Simulation summary

| compound | space group | method | remark | result |
|---|---|---|---|---|
| LaIrSn2 | Immm | r2SCAN | - | ρλ product along the least favorable axis 63.5 ×10⁻¹⁶ Ω m² |
| YSc2MgC | P4/mmm, no. 123 | r2SCAN | metallic, and in good metals electrons carry most of the heat | B/G ratio 1.33; compressional wave velocity 6.95 km s⁻¹; transverse elastic wave velocity v_t 4.26 km s⁻¹; mean sound velocity v_m 4.70 km s⁻¹; Debye temp. 505 K; minimum lattice thermal conductivity 1.1 W/(m·K) |